Calculations on an O atom (bonded to 2 In and 1 Ga at 1.80 to 2.10 Å) in amorphous indium gallium oxide with an atomic In:Ga ratio of 1:1 (undefected host, quenched structure no. 6) with HSE06 on r2SCAN geometries (remark: such values missed their lab check; a learned potential made the glass) yield a quadrupole coupling C_Q of ¹⁷O of 3.96 MHz.
With DD-RSH-CAM, we obtain for Ba on Nb's site in ferroelectric LiNbO3 [R3c] a distance from the Ba atom to its nearest neighbour, O (charge -3) of 2.36 Å and a displacement of the Ba atom from the lattice site (charge -3) of 0.28 Å.
With HISS + transition-state theory with r2SCAN prefactors, we obtain for H interstitial in 4:1:1 (In:Sn:Zn) amorphous In-Sn-Zn oxide (independent structural model 1 with 150 atoms) (remark: a learned potential made the glass; the activation energy is too high, to judge by measurements on In-Ga-Zn oxides) a log10 of the defect's diffusivity in cm²/s (charge +1, at 100 °C) of -18.0, a log10 of the defect's diffusivity in cm²/s (charge +1, at 200 °C) of -14.3, a log10 of the defect's diffusivity in cm²/s (charge +1, at 300 °C) of -12.0 and a log10 of the defect's diffusivity in cm²/s (charge +1, at 400 °C) of -10.4.
With HSE06 on r2SCAN+rVV10 geometries, we obtain for polar Pca2₁ Hf₀.₅Zr₀.₅O₂ containing Mg on 6.25% of cation sites together with compensating O-site vacancies on 3.12% of O sites ((001) epitaxial film, biaxial strain of +2%, alloy modelled by one Hf₁₅Zr₁₅Mg₂O₆₂ SQS, spatially uniform switching via a tetragonal structure) (remark: the tetragonal structure is distorted) a calculated band gap (at the transition state) of 5.65 eV.
With PBEsol on HSE06 geometries, we obtain for P on Si's site next to a vacancy of Si in 3C-SiC [F-43m] (3C polytype, charge 0, spin 3/2, about Cs symmetry, nucleus: Si with 4 C at 1.83 to 1.92 Å, 4.91 Å from the atom with the most spin, mean of 2 alike) a net spin on the atom (in its Voronoi cell) of 0.013 electrons.
Calculations on an N atom (bonded to 2 C and Zr, and to Zr of the surface; one of 2 alike) of intact adsorbed ZrCp(NMe2)3 on hydroxylated monoclinic ZrO2(-111), with 4.5 bridging OH per nm² (coverage 0.75 per nm²) with r2SCAN on r2SCAN+rVV10 geometries (remark: partly dissociated, with a bond stretched by over 18%; a bond of the surface opens) yield a Bader charge of N (ground state) of -1.27 e, a Bader charge of N (with the core hole, counting its charge) of -1.20 e, an adsorbate's gain of Bader electrons with the core hole (which overstates the charge transfer) of 0.19 and a range of the initial-state N 1s shifts over the like atoms (highest less lowest) of 0.06 eV.
With LAK on r2SCAN geometries, we obtain for α-Ga₂O₃:F (R-3c) with 1.04% of O replaced by F (6.5 × 10^20 cm^-3) (periodic dopants in charge state q = 0, undoped lattice parameters from r2SCAN, w/o SOC) (remark: the same calculation in HSE06 missed its lab check) an optical effective mass (undoped host with as many electrons in rigid bands) of 0.377 m_e and a unscreened plasma energy (undoped host with as many electrons in rigid bands) of 1.54 eV.
With optB88-vdW//rev-vdW-DF2, we obtain for AlH(CH₃)_ad on the CoAl(110) facet terminated by both Al and Co and already bearing PF₃ at a surface density of 3.3 nm⁻² (0.91 nm² of surface per periodic cell) (remark: the same calculation in rev-vdW-DF2 missed its lab check on clean surfaces; a bond is so stretched that an adsorbate may be little more than its pieces) a formation energy (against Al(s) and CH4(g)) of -1.72 eV and a change in adsorption energy from the clean surface (positive if weaker) of -0.14 eV.
With rev-vdW-DF2//r2SCAN+rVV10, we obtain for ZnEt2 adsorbed on Ge(110), with one H on each top Ge atom (molecular adsorbate, areal density 0.74 nm⁻²) (remark: not checked against measurements) an adsorption energy (negative if bound) of -0.41 eV.
With HISS, we obtain for a Si dangling bond (backed by three Si, a model of the Pb1 centre) near the interface of Si4O5N2 on Si(001) (1.0 Å into the Si from interface 2, total charge +1, reaction: Si-H → H in one of that atom's back bonds) (remark: one path at one site in one model; the bonds that change differ from those named; the same calculation in HSE06 missed its lab check) an energy of the transition state relative to the neutral passivated site alone and a hole at the valence edge of Si of 1.80 eV and an energy of the final state relative to the neutral passivated site alone and a hole at the valence edge of Si of 1.29 eV.
Calculations on an interstitial Ar atom (Arᵢ) in cubic La₂O₃ with hybrid DFT (HSE06) (remark: the carriers may be the host's own; a lower state may be missing; a charge may not be stable; the guest may have taken a host atom's site; a further charge may be stable; this method missed its lab check) yield a highest stable charge of 2 e.
Calculations on Si–O bond cleavage in Si(OH)₂F-OSi(OH)₃ (a cluster model of SiO₂) by F⁻ in aqueous solution (cluster-continuum, 1 added explicit waters, etchant at 1 M, addition–elimination via an adduct) with DLPNO-CCSD(T)/CBS//B3LYP-D4 plus ωB97M-V/SMD solvation (remark: this method missed its lab check; with so few waters the barrier may be far off) yield a Gibbs energy barrier at 25 °C (largest rise from the reactants or any minimum reached first) of 65.6 kJ/mol and a log10 of the Eyring rate per bond in s⁻¹ (25 °C, 1 mol/L of etchant) of 1.3.
Calculations on an O atom (bonded to 2 Ga and 1 Zn at 1.82 to 1.98 Å) in amorphous Ga-Zn oxide (Ga:Zn = 2:1) (defect-free, quenched sample 6) with HSE06 on r2SCAN geometries (remark: such values missed their lab check; a learned potential made the glass) yield a quadrupole coupling C_Q of ¹⁷O of 5.89 MHz.
With harmonic transition-state theory on r2SCAN+rVV10//rev-vdW-DF2, we obtain for the reaction Ti(N(CH3)2)2Cl2* → Ti(CH3NCH2)(N(CH3)2)Cl2* + H* on Al-terminated γ-TiAl(110) precovered with 3.7 N(CH3)2 per nm² (1.37 nm² of surface per periodic cell) (remark: the same calculation in rev-vdW-DF2 missed its lab check on clean surfaces' barriers; the energy of spin polarization is rev-vdW-DF2's; the program warned about an electronic state; no saddle was found on the path; the slab's lower magnetic state isn't used; may be too fast, as any rise to the separated fragments isn't counted) a log10 of the forward rate constant in s⁻¹ (200 °C) of -4.9, a log10 of the forward rate constant in s⁻¹ (300 °C) of -1.6, a log10 of the forward rate constant in s⁻¹ (400 °C) of 0.8 and a log10 of the reaction probability per collision from the gas (300 °C, if the layer doesn't block it) of -14.2.
Calculations on the gas-phase dissociative electron attachment e⁻ + ScH(NMe2)2 → Sc(NMe2)2⁻ + H with PBE0-D3(BJ)//ωB97X-D3(BJ) (remark: not checked against measurements) yield a thermochemical threshold energy at 0 K of 2.56 eV.
Calculations on a vertically stacked bilayer of SnSSe over HfSe₂ (SnSSe ordered S-Sn-Se from below) in AbC AbC stacking (bottom-up stacking notation, uppercase anions, strained into a commensurate 1×1 cell) with HSE06 on r2SCAN+rVV10 geometries (remark: not checked against measurements) yield a valence band maximum relative to the vacuum above (at Γ) of -5.831 eV, a share of the valence band maximum on layer 1 from the bottom of 100 %, a share of the valence band maximum on layer 2 from the bottom of 0.00 %, a conduction band minimum relative to the vacuum above (at M) of -4.906 eV, a share of the conduction band minimum on layer 1 from the bottom of 18 % and a share of the conduction band minimum on layer 2 from the bottom of 82 %.
With ωB97M-V/SMD//B3LYP-D4, we obtain for the aqueous cleavage of the Ga-As bond of Ga(OH)2(H2O)-AsH2 (a cluster model of GaAs) by HF (no further explicit waters, etchant at 1 mol/L, a path on which the metal first binds the new group) (remark: this method missed its lab check; the metal has fewer neighbors than in many solids, so may react far more easily than its film; the metal may hold too few waters; ωB97M-V's barriers on metals are below measured ones) a gas-phase electronic part of the Gibbs energy barrier at 25 °C of 134.0 kJ/mol, a continuum solvation part of the Gibbs energy barrier at 25 °C of -32.4 kJ/mol, a zero-point part of the Gibbs energy barrier at 25 °C of -15.2 kJ/mol, a thermal enthalpy part of the Gibbs energy barrier at 25 °C of -1.5 kJ/mol and an entropic (-TΔS) part of the Gibbs energy barrier at 25 °C of 3.4 kJ/mol.
Calculations on a Pd dopant on a Ga site (PdGa) in monoclinic Ga₂O₃ (charge 0, spin 1/2, on the Ga site with 6 O at a mean 2.00 Å, about C1 symmetry, nucleus: O with 2 Ga at 1.84 to 1.95 Å and 1 Pd at 2.02 Å, 2.02 Å from the atom with the most spin) with DD-PBE0 on HSE06 geometries yield an isotropic ¹⁷O hyperfine coupling a of -22.5 MHz, an axial ¹⁷O hyperfine coupling b (A∥ = a + 2b) of -5.39 MHz, a quadrupole coupling eQVzz/h of ¹⁷O of 6.74 MHz and a net spin on the atom (in its Voronoi cell) of 0.028 electrons.
Calculations on one Sc atom on free-standing pristine monolayer 1H-MoTe2 with rev-vdW-DF2 on r2SCAN+rVV10 geometries (remark: the same calculation in r2SCAN+rVV10 missed its lab check; at its deepest site the atom has taken the place of one Mo, which it pushed off) yield a binding energy (at its deepest site, against the free atom, positive if bound) of 3.45 eV.
With r2SCAN+rVV10, we obtain for an isolated W adatom at the A step of stepped Cu(111) (square microfacet) (remark: this method missed its lab check on metal adatoms; one such structure, met by chance) an adsorption energy from the free atom, once it has entered or rearranged the surface of -5.067 eV.
With DD-PBE0 on HSE06 geometries, we obtain for a Mg–Al defect pair (MgGa–AlGa) in GaN (charge 0, spin 1/2, about C1 symmetry, nucleus: Ga with 4 N at 1.90 to 1.96 Å, 1.9 Å from the atom with the most spin) (remark: may not be the lowest state of this charge; not fully relaxed; the cell is far too small for this state) a quadrupole coupling eQVzz/h of ⁶⁹Ga of -12.5 MHz and a net spin on the atom (in its Voronoi cell) of -0.002 electrons.
Calculations on the dissociation of adsorbed SiFI₃ into adsorbed SiI₃ and adsorbed F on the Si-terminated (021) surface of ZrSi₂ (c < a < b setting) with r2SCAN+rVV10//rev-vdW-DF2 (remark: not checked against measurements) yield a reaction energy (each species adsorbed separately) of -1.23 eV.
Calculations on a vacancy–Sn defect pair (VO–SnHf) in monoclinic HfO₂ (net charge -2, at the O lattice position having 3 Hf atoms 2.04 to 2.14 Å away) with DFT (r2SCAN) (remark: the vacancy's electrons may be shared out unevenly) yield a Bader charge of O (one atom 5.0 Å from the defect's centre) of -1.29 e.
With PBEsol ΔSCF on r2SCAN+rVV10 geometries, we obtain for a surface Al atom (bonded to 3 N, and to O of the adsorbate; level with the adsorbate-free surface's top heavy atom; Al-N 1.87 to 1.90 Å, Al-adsorbate O 1.88 Å; one of 3 alike) beside intact adsorbed Mo(CO)6 on pristine AlN (10-10) facet (1.08 nm⁻² coverage) (remark: its lab check passed, but had no case like this; its calibration, in a metal, may not carry over; a bond of the surface opens) a core-level Al 2p3/2 binding energy (from the vacuum level of the adsorbate-free surface, calibrated to one measured line) of 78.74 eV.